First-principles data

Calculations on interstitial Ir in amorphous Nb2O5 (averaged over cells with only the lowest-energy site of each counted) with HSE06 on r2SCAN geometries (remark: not checked against measurements; a learned potential made the glass; a charge between them is left out, as it didn't stay on the guest) yield a trap level E_t − E_v (+1/−1) of 3.51 eV.